First-principles data

3C-CSi in F-43m, antimony on the silicon site, charge state +1, free-carrier scattering neglected, defect concentration 1 × 10²⁰ cm⁻³, T = 300 K, RTA by r2SCAN + T-matrix and Boltzmann transport (remark: this method missed its lab check on dopants that give free carriers; the defect's scattering is probably a little low; may not be converged in the phonon mesh) => phonon frequency (below which 50% of the heat is carried) 2.6 THz, phonon mean free path (below which 50% of the heat is carried) 860 nm